Simulation summary

1. clean ZrN(100) with adsorbed OH, not dissociated, surface concentration 0.73E14 cm-2: RPBE (remark: the program warned about an electronic state) shortest bond from adsorbate O to surface Zr 2.03 Å